Simulation summary

HfTe₂ (hafnium ditelluride) (Fd3̄m), (1 0 0) facet by RPBE -> DFT (RPBE) adsorption energy for H* 0.44 eV
Ta₂S (Pbcm), (0 0 1) facet by RPBE -> DFT (RPBE) adsorption energy for H* -0.84 eV
LaHgGa (P63mc), (10-12) surface by RPBE -> DFT (RPBE) adsorption energy for H* -0.465 eV, E_ads of CO (RPBE) -0.87 eV, RPBE-calculated ΔE_ads(H) − ΔE_ads(CO) 0.40 eV
Pd3PtSe4 (P42/m) by RPBE (remark: −0.42 eV and −0.01 eV on other faces) -> DFT (RPBE) adsorption energy for H* 0.17 eV
Hf₄NiN₂ (Cmcm), (1 3 0) facet by RPBE -> DFT (RPBE) adsorption energy for H* -1.004 eV
Ti₃Ge₂ (P4/mbm), (2 1 1) facet by RPBE -> DFT (RPBE) adsorption energy for H* -1.12 eV, DFT (RPBE) adsorption energy for Cl* -2.39 eV, RPBE adsorption energy of H relative to that of Cl 1.28 eV
PrPt₃B (P4mm), (1 1 1) facet by RPBE -> DFT (RPBE) adsorption energy for H* -0.45 eV, DFT (RPBE) adsorption energy for S* -1.563 eV, RPBE adsorption energy of H relative to that of S 1.11 eV
La₅Pd₂Sb (I4/mcm), (0 0 1) facet by RPBE -> DFT (RPBE) adsorption energy for H* -0.65 eV
Zr3NiO (Cmcm), (010) surface by RPBE -> DFT (RPBE) adsorption energy for H* -1.02 eV
LiY3Zn2 (P-3m1) by RPBE -> DFT (RPBE) adsorption energy for H* -1.09 eV, DFT (RPBE) adsorption energy for N* -2.28 eV, RPBE adsorption energy of H relative to that of N 1.19 eV
MgZn₂Te₃ (Cc), (0 1 0) facet by RPBE -> DFT (RPBE) adsorption energy for H* 1.54 eV
GdFeB4 (Pbam), (211) surface by RPBE -> DFT (RPBE) adsorption energy for H* -1.21 eV
MnNi₉Ga₂ (P4/mmm), (1 1 3) facet by RPBE -> DFT (RPBE) adsorption energy for H* -0.61 eV
ZrTaSb (I4/mmm), (0 0 1) facet by RPBE -> DFT (RPBE) adsorption energy for H* 0.306 eV
Nb₂OF₅ (I4/mmm), (1 1 0) facet, slab: large by RPBE -> DFT (RPBE) adsorption energy for H* -0.37 eV
VCrB4 (P6/mmm), (10-12) surface by RPBE -> DFT (RPBE) adsorption energy for H* -0.30 eV, DFT (RPBE) adsorption energy for S* -1.68 eV, RPBE adsorption energy of H relative to that of S 1.38 eV
Ni5Pd4 (I4/mmm), (301) surface by RPBE -> DFT (RPBE) adsorption energy for H* -0.40 eV, DFT (RPBE) adsorption energy for S* -1.68 eV, RPBE adsorption energy of H relative to that of S 1.28 eV
GdAu (Cmcm), (0 1 0) facet by RPBE -> DFT (RPBE) adsorption energy for H* -0.36 eV, E_ads of OH (RPBE) -1.75 eV, RPBE-calculated ΔE_ads(H) − ΔE_ads(OH) 1.39 eV
HfTa₃N₆ (P2₁/m), (3 0 1̄) facet by RPBE -> DFT (RPBE) adsorption energy for H* -0.574 eV
Fe₄Al₃ (I4/mmm), (0 0 1) facet by RPBE -> DFT (RPBE) adsorption energy for H* -0.06 eV, E_ads of CH₃ (RPBE) 0.40 eV, RPBE-calculated ΔE_ads(H) − ΔE_ads(CH₃) -0.46 eV
WMo8 (I4/mmm), (631) surface, slab: large by RPBE -> DFT (RPBE) adsorption energy for H* -0.74 eV
Pb₃V₂O₈ (lead orthovanadate) (R3̄m), (011̄2) facet by RPBE (remark: relaxed again to a volume 9% larger than its try's) -> DFT (RPBE) adsorption energy for H* 0.86 eV
Zn₃BeSe₄ (P4̄3m), (1 0 0) facet by RPBE -> DFT (RPBE) adsorption energy for H* 1.46 eV
La2PTe (R-3m), (10-14) surface, slab: large by RPBE -> DFT (RPBE) adsorption energy for H* 0.178 eV, E_ads of CO (RPBE) -0.40 eV, RPBE-calculated ΔE_ads(H) − ΔE_ads(CO) 0.58 eV
BaAg₂Au₃ (Cmcm), (1 1 0) facet by RPBE -> DFT (RPBE) adsorption energy for H* 0.001 eV, E_ads of CO (RPBE) -0.20 eV, RPBE-calculated ΔE_ads(H) − ΔE_ads(CO) 0.20 eV
stannite-type Cu₂HgSnTe₄, (0 0 1) facet by RPBE -> DFT (RPBE) adsorption energy for H* 1.06 eV, E_ads of OH (RPBE) 1.28 eV, RPBE-calculated ΔE_ads(H) − ΔE_ads(OH) -0.23 eV
La₃Pd₇Ge₄ (Immm), (1 2 3) facet by RPBE -> DFT (RPBE) adsorption energy for H* -0.33 eV
NbMoSi₄ (P2), (0 1 0) facet by RPBE -> DFT (RPBE) adsorption energy for H* -0.09 eV, DFT (RPBE) adsorption energy for S* -1.82 eV, RPBE adsorption energy of H relative to that of S 1.74 eV
AgMg₂InSe₄ (Cm), (0 1 0) facet by RPBE (remark: relaxed again to a volume 9% larger than its try's) -> DFT (RPBE) adsorption energy for H* 0.94 eV
hexagonal zirconium monoxide, (101̄1) facet by RPBE -> DFT (RPBE) adsorption energy for H* -0.75 eV
YbNiH₃ (Pm3̄m), (1 1 0) facet by RPBE -> DFT (RPBE) adsorption energy for H* -0.55 eV
Ce₂Co₁₅Ga₂ (R3̄m), (112̄0) facet by RPBE -> DFT (RPBE) adsorption energy for H* -0.73 eV, DFT (RPBE) adsorption energy for N* -1.35 eV, RPBE adsorption energy of H relative to that of N 0.62 eV